{"formula": "CaAl2As2", "sg": "R-3m, no. 166", "xc": "LDA", "elastic constant C44 [GPa]": 40.09, "Poisson's ratio (Hill average)": 0.237, "longitudinal speed of sound in a polycrystal [km/s]": 5.792, "transverse speed of sound in a polycrystal [km/s]": 3.401, "elastic Debye temperature [K]": 398.9}
{"formula": "HfCu2Zn", "sg": "Fm-3m, no. 225", "xc": "LDA", "elastic constant C44 [GPa]": 76.59, "Poisson's ratio (Hill average)": 0.361, "longitudinal speed of sound in a polycrystal [km/s]": 4.494, "transverse speed of sound in a polycrystal [km/s]": 2.094, "elastic Debye temperature [K]": 294.0}
{"formula": "HfPt5Al", "sg": "P4/mmm, no. 123", "xc": "SevenNet-0 (machine-learned potential)", "elastic constant C44 [GPa]": 57.20, "Poisson's ratio (Hill average)": 0.386, "longitudinal speed of sound in a polycrystal [km/s]": 3.950, "transverse speed of sound in a polycrystal [km/s]": 1.702, "elastic Debye temperature [K]": 223.9}
{"formula": "La2InGe", "sg": "P4/mmm, no. 123", "xc": "PET-MAD-S 1.6 (machine-learned potential)", "elastic constant C44 [GPa]": 12.57, "Poisson's ratio (Hill average)": 0.375, "longitudinal speed of sound in a polycrystal [km/s]": 3.370, "transverse speed of sound in a polycrystal [km/s]": 1.508, "elastic Debye temperature [K]": 166.6}
{"formula": "Cd2Si", "sg": "Fm-3m", "xc": "LDA", "elastic constant C44 [GPa]": 18.77, "Poisson's ratio (Hill average)": 0.385, "longitudinal speed of sound in a polycrystal [km/s]": 3.713, "transverse speed of sound in a polycrystal [km/s]": 1.605, "elastic Debye temperature [K]": 196.0}
{"formula": "LaAgMo2O8", "sg": "I-4, no. 82", "xc": "SevenNet-l3i5 (machine-learned potential)", "elastic constant C44 [GPa]": 15.64, "Poisson's ratio (Hill average)": 0.363, "longitudinal speed of sound in a polycrystal [km/s]": 4.208, "transverse speed of sound in a polycrystal [km/s]": 1.949, "elastic Debye temperature [K]": 268.0}
{"formula": "Hg5S2Se3", "sg": "R3m", "xc": "PET-OMat-S+D3(BJ) (machine-learned potential)", "elastic constant C44 [GPa]": 12.95, "Poisson's ratio (Hill average)": 0.366, "longitudinal speed of sound in a polycrystal [km/s]": 3.018, "transverse speed of sound in a polycrystal [km/s]": 1.387, "elastic Debye temperature [K]": 153.1}
{"formula": "Hf4InGaC2", "sg": "P-6m2, no. 187", "xc": "SevenNet-0 (machine-learned potential)", "elastic constant C44 [GPa]": 44.64, "Poisson's ratio (Hill average)": 0.325, "longitudinal speed of sound in a polycrystal [km/s]": 4.122, "transverse speed of sound in a polycrystal [km/s]": 2.101, "elastic Debye temperature [K]": 271.0}
{"formula": "CuAlI4", "sg": "I-4, no. 82", "xc": "PET-OMAD-S+D3(BJ) (machine-learned potential)", "elastic constant C44 [GPa]": 17.24, "Poisson's ratio (Hill average)": 0.252, "longitudinal speed of sound in a polycrystal [km/s]": 2.490, "transverse speed of sound in a polycrystal [km/s]": 1.433, "elastic Debye temperature [K]": 149.9}
{"formula": "MgZn5Se6", "sg": "P3m1", "xc": "MACE-MPA-0+D3(BJ) (machine-learned potential)", "elastic constant C44 [GPa]": 19.02, "Poisson's ratio (Hill average)": 0.335, "longitudinal speed of sound in a polycrystal [km/s]": 4.381, "transverse speed of sound in a polycrystal [km/s]": 2.182, "elastic Debye temperature [K]": 254.7}
{"formula": "AgPdZn2", "sg": "P4/mmm, no. 123", "xc": "PET-OMAD-S (machine-learned potential)", "remark": "doubtful: it relaxed to a cell whose proportions differ from the given one's by over 8%", "elastic constant C44 [GPa]": 70.63, "Poisson's ratio (Hill average)": 0.382, "longitudinal speed of sound in a polycrystal [km/s]": 4.217, "transverse speed of sound in a polycrystal [km/s]": 1.842, "elastic Debye temperature [K]": 254.9}
{"formula": "AgHg2InTe4", "sg": "I-42m", "xc": "PET-OMat-S+D3(BJ) (machine-learned potential)", "elastic constant C44 [GPa]": 19.46, "Poisson's ratio (Hill average)": 0.355, "longitudinal speed of sound in a polycrystal [km/s]": 2.925, "transverse speed of sound in a polycrystal [km/s]": 1.385, "elastic Debye temperature [K]": 142.8}
{"formula": "Ag2CuTaTe4", "sg": "P-42m, no. 111", "xc": "PET-OMAD-S (machine-learned potential)", "elastic constant C44 [GPa]": 11.62, "Poisson's ratio (Hill average)": 0.272, "longitudinal speed of sound in a polycrystal [km/s]": 2.357, "transverse speed of sound in a polycrystal [km/s]": 1.319, "elastic Debye temperature [K]": 141.8}
{"formula": "LaPtNiAl", "sg": "R3m, no. 160", "xc": "PET-OMat-S (machine-learned potential)", "elastic constant C44 [GPa]": 20.70, "Poisson's ratio (Hill average)": 0.340, "longitudinal speed of sound in a polycrystal [km/s]": 3.832, "transverse speed of sound in a polycrystal [km/s]": 1.889, "elastic Debye temperature [K]": 232.3}
{"formula": "NbCo2B2", "sg": "I4/mmm, no. 139", "xc": "PET-OMat-S (machine-learned potential)", "elastic constant C44 [GPa]": 182.8, "Poisson's ratio (Hill average)": 0.259, "longitudinal speed of sound in a polycrystal [km/s]": 7.744, "transverse speed of sound in a polycrystal [km/s]": 4.418, "elastic Debye temperature [K]": 685.0}
{"formula": "Ti2AlAg", "sg": "P4/mmm, no. 123", "xc": "MACE-MPA-0 (machine-learned potential)", "elastic constant C44 [GPa]": 90.63, "Poisson's ratio (Hill average)": 0.320, "longitudinal speed of sound in a polycrystal [km/s]": 5.574, "transverse speed of sound in a polycrystal [km/s]": 2.868, "elastic Debye temperature [K]": 375.4}
{"formula": "Cd5HgSe3Te3", "sg": "P3m1, no. 156", "xc": "Stillinger-Weber (force field)", "elastic constant C44 [GPa]": 21.02, "Poisson's ratio (Hill average)": 0.291, "longitudinal speed of sound in a polycrystal [km/s]": 3.535, "transverse speed of sound in a polycrystal [km/s]": 1.918, "elastic Debye temperature [K]": 203.5}
{"formula": "Y2AlC", "sg": "R-3m", "xc": "PET-OMat-S (machine-learned potential)", "elastic constant C44 [GPa]": 34.96, "Poisson's ratio (Hill average)": 0.235, "longitudinal speed of sound in a polycrystal [km/s]": 5.231, "transverse speed of sound in a polycrystal [km/s]": 3.080, "elastic Debye temperature [K]": 363.4}
{"formula": "RbMgSbCl6", "sg": "P312, no. 149", "xc": "PET-OMAD-S (machine-learned potential)", "elastic constant C44 [GPa]": 6.36, "Poisson's ratio (Hill average)": 0.338, "longitudinal speed of sound in a polycrystal [km/s]": 2.946, "transverse speed of sound in a polycrystal [km/s]": 1.459, "elastic Debye temperature [K]": 155.0}
{"formula": "HgMg5S4Te2", "sg": "R3", "xc": "PET-MAD-S 1.6+D3(BJ) (machine-learned potential)", "elastic constant C44 [GPa]": 15.63, "Poisson's ratio (Hill average)": 0.339, "longitudinal speed of sound in a polycrystal [km/s]": 4.397, "transverse speed of sound in a polycrystal [km/s]": 2.168, "elastic Debye temperature [K]": 244.4}
{"formula": "Ni5In", "sg": "P-62m, no. 189", "xc": "SevenNet-0 (machine-learned potential)", "elastic constant C44 [GPa]": 55.83, "Poisson's ratio (Hill average)": 0.350, "longitudinal speed of sound in a polycrystal [km/s]": 4.864, "transverse speed of sound in a polycrystal [km/s]": 2.337, "elastic Debye temperature [K]": 339.7}
{"formula": "LaSc2N", "sg": "R-3m, no. 166", "xc": "PBEsol", "elastic constant C44 [GPa]": 3.14, "Drude plasma energy (mean over directions) [eV]": 4.432, "Drude plasma energy (in the basal plane) [eV]": 5.181, "Drude plasma energy (along c) [eV]": 2.292, "resistivity times mean free path, ρλ (mean over directions) [10⁻¹⁶ Ω m²]": 9.527, "resistivity times mean free path, ρλ (in the basal plane) [10⁻¹⁶ Ω m²]": 7.218}
{"formula": "TiAg3", "sg": "P63/mmc, no. 194", "xc": "SevenNet-l3i5 (machine-learned potential)", "elastic constant C44 [GPa]": 25.20, "highest zone-centre vibration of the computed cell [cm⁻¹]": 180.7, "energy of mixing from Ti and Ag in the P63/mmc structure [meV/atom]": 92.56, "Poisson's ratio (Hill average)": 0.387, "longitudinal speed of sound in a polycrystal [km/s]": 3.980, "transverse speed of sound in a polycrystal [km/s]": 1.708}
{"formula": "YInSe2", "sg": "R3m, no. 160", "xc": "SevenNet-l3i5 (machine-learned potential)", "elastic constant C44 [GPa]": 7.42, "Poisson's ratio (Hill average)": 0.339, "longitudinal speed of sound in a polycrystal [km/s]": 2.985, "transverse speed of sound in a polycrystal [km/s]": 1.473, "elastic Debye temperature [K]": 158.8}